{"formula": "Pnma GeSe(100) on R-3c Ga2O3(10-11)", "xc": "r2SCAN+rVV10 with HSE06 band edges", "valence band discontinuity ΔE_v (positive if higher in GeSe) [eV]": 3.68, "conduction band discontinuity ΔE_c (positive if higher in GeSe) [eV]": 0.373}